Calculated properties

According to r²SCAN, Hf2Ni2InSb (I-42d) has a formation energy per atom of -0.6 eV per atom.
At the r2SCANh level, wurtzite BeTe (P63mc, hexagonal) shows a formation energy per atom of -0.5 eV per atom.
At the r²SCAN level, LiSi6N4 (P1) shows a formation energy per atom of -0.8 eV per atom.
At the r²SCAN level, Al2VTaB8 (Pmma, orthorhombic) shows a formation energy per atom of -0.4 eV per atom.
According to r²SCAN, Li8Ti12B32F (P-6m2) has a formation energy per atom of -0.9 eV per atom.
According to r2SCAN+rVV10, Zr3AlGe2Te3 (Pmm2, orthorhombic) has a formation energy per atom of -0.9 eV per atom.
At the HSE level, Pd3As (I-4, tetragonal) shows a formation energy per atom of -0.5 eV per atom.
According to r²SCAN, RuNiY2 (Fm-3m, cubic) has a formation energy per atom of -0.3 eV per atom.
At the r²SCAN level, SnSr2O4 (Pbam, orthorhombic) shows a formation energy per atom of -2.6 eV per atom.
At the r2SCAN+rVV10 level, NiCaN (P42/mmc, tetragonal) shows a formation energy per atom of -0.8 eV per atom.
According to r²SCAN, Ir2Ru6Pr3CsSi6As2 (P-4m2, tetragonal) has a formation energy per atom of -0.9 eV per atom.
According to r²SCAN, ZnBaSi (P-6m2, hexagonal) has a formation energy per atom of -0.5 eV per atom.